Within PET-MAD-S 1.6+D3(BJ) (machine-learned potential), As2Te (space group P-3m1) (under 0.5 GPa) is found to have a volume of 25.1 Å³ per atom.
Within r2SCAN+D3(BJ), S5Se3Sn2Zr2 (space group P3m1) is found to have a volume of 23.9 Å³ per atom.
antimony monophosphide (SbP) (space group C2/m) (under 0.5 GPa) was studied in PBEsol, where its volume equals 25.8 Å³ per atom.
Ca7Bi3O2 (calcium bismuth oxide) (space group I4/mmm) was studied in r2SCAN, where its formation energy equals -1.73 eV per atom.
intermetallic Nb3V3RhGa (space group R3) was studied in PET-OMat-S (machine-learned potential), where its formation energy equals -0.20 eV per atom.
intermetallic MgRuCuZn (space group Pmmm) was studied in optPBE-vdW, where its density of states within about 0.2 eV of the Fermi level equals 0.436 states/eV per atom and its mean Fermi velocity equals 4.219 10⁵ m/s.
intermetallic Lu3Rh2Pt (space group P4/mmm) was studied in PET-OMAD-S (machine-learned potential), where its lowest optical phonon at the zone centre (negative if imaginary) equals 50.83 cm⁻¹.
Within SevenNet-0 (machine-learned potential), intermetallic Y3Tl (space group Pm-3m) is found to have a volume of 29.2 Å³ per atom.
Within rVV10, Kr (space group Fm-3m) (at 6 GPa) is found to have a volume of 29.8 Å³ per atom.
BaTaP2 (space group R-3m) was studied in HSE06 (remark: doubtful: it includes the strain energy of another functional's geometry), where its formation energy equals -0.87 eV per atom.
Within PBEsol, SrYAuS3 (space group Cmcm) is found to have a hole mass (harmonic mean over directions) of 0.501 m_e, a shear modulus (Hill average) of 18.69 GPa, a Young's modulus (Hill average) of 50.85 GPa, an energy relative to the P21/m structure of -6.29 meV/atom and a Poisson's ratio (Hill average) of 0.361.
Within r2SCAN, intermetallic TaNbAu8Ag2 (space group P4/mmm) (+1.5% [001] uniaxial strain) is found to have a lattice constant a of 2.897 Å, a lattice constant c of 25.02 Å, a density of 16.33 g/cm³, a mean distance to the nearest neighbour of 2.886 Å, a shortest distance from Ta to its first shell of neighbours of 2.868 Å and a longest distance from Ta to its first shell of neighbours of 2.897 Å.
Within HSEsol, intermetallic VZn5Ag2 (space group I4/mmm) is found to have a density of states within about 0.2 eV of the Fermi level of 0.289 states/eV per atom, a spin polarisation near the Fermi level of -45.15 % and a largest spin moment on one atom of 1.729 μB.
La2BiAs (lanthanum bismuth arsenide) (space group P4/mmm) (under 2 GPa) was studied in r2SCAN, where its change in volume equals -3.160 %.
intermetallic CeIrSn3 (space group I4mm) (cell parameters taken from CeIrGe3) was studied in r2SCAN, where its net magnetic moment equals 0.15 μB per atom.
Within HSE06, Mo2GaC (space group R3m) (remark: doubtful: it includes the strain energy of another functional's geometry) is found to have a formation energy of -0.14 eV per atom.
Within r2SCAN, intermetallic BaCuAg2In (space group I4mm) (-3% [001] uniaxial strain) is found to have a mean transverse strain of 1.082 %.
Ga2STe2 (space group Imm2) (+1.5% (100) biaxial strain) was studied in TASK, where its mean electron effective mass equals 0.36 electron masses.
Within r2SCAN+rVV10, alpha-tungsten monoboride (space group I41/amd) (+4.5% [100] uniaxial strain) is found to have a density of states within about 0.2 eV of the Fermi level of 0.294 states/eV per atom, an energy relative to the unstrained cell of 26.27 meV/atom and a uniaxial stress, positive in tension of 17.50 GPa.
Within r2SCAN, intermetallic MnPtCu2 (space group P4/mmm) (under 7.5 GPa) is found to have a density of states within about 0.2 eV of the Fermi level of 0.205 states/eV per atom, a mean Fermi velocity of 7.561 10⁵ m/s, a spin polarisation near the Fermi level of -11.62 %, a largest spin moment on one atom of 4.112 μB and an orbital moment of the most magnetic element of 0.013 μB.
TiNBr (space group R-3m) was studied in r2SCAN+D3(BJ), where its density equals 4.886 g/cm³, its mean distance to the nearest neighbour equals 2.253 Å, its lattice constant a equals 3.431 Å, its lattice constant c equals 28.35 Å and its mean distance from the Ti site to its 4 nearest neighbours equals 2.014 Å.
ZnPbTi4N2 (zinc lead titanium nitride) (space group P-6m2) was studied in LDA, where its volume equals 13.5 Å³ per atom.
Within M08-SO, CuFSSr (space group P4/nmm) (-3.6% [001] uniaxial strain) is found to have an onset of strong absorption (10 per μm) of 6.036 eV, a reflectance at 589 nm of 11.13 %, a refractive index at 589 nm of 2.001, an extinction coefficient at 589 nm of 0.000, a refractive index at 193 nm of 2.618 and an extinction coefficient at 193 nm of 0.306.
intermetallic HfZrZn2Ga4 (space group I4/mmm) was studied in PBEsol, where its volume equals 16.1 Å³ per atom.
pseudobrookite O5Sc2Ti was studied in MACE-MPA-0 (machine-learned potential), where its shear modulus (Hill average) equals 67.08 GPa, its Young's modulus (Hill average) equals 176.6 GPa, its Poisson's ratio (Hill average) equals 0.316, its longitudinal speed of sound in a polycrystal equals 8.425 km/s, its transverse speed of sound in a polycrystal equals 4.368 km/s and its elastic Debye temperature equals 621.3 K.
intermetallic Y3Pd2Cd (space group P4/mmm) was studied in SevenNet-0 (machine-learned potential), where its volume equals 23.4 Å³ per atom.
AlBr4Ga3S4 (space group Cm) (cell parameters taken from AlGa3S4I4) was studied in HSE06+D3, where its computed band gap equals 3.58 eV.
Within r2SCAN, intermetallic Pt2NiAgCo8 (space group P2/m) (remark: doubtful: it includes the strain energy of another functional's geometry) is found to have a formation energy of 0.04 eV per atom.
Within PBEsol, Ti4NbCo5 (space group P4/mmm) (-2.4% biaxial strain in the (100) plane) (remark: doubtful) is found to have a net magnetic moment of 0.00 μB per atom.
Cr8Al (space group I4/mmm) was studied in PBEsol, where its formation energy equals -0.01 eV per atom.
Within HSE06, H8N2S2Sn4 (space group C2/c) (+2% biaxial strain in (001), no Poisson relaxation) is found to have a computed band gap of 2.65 eV.
Within HSE06, Co5PdGe3 (cobalt palladium germanide) (space group Amm2) is found to have a net magnetic moment of 0.83 μB per atom.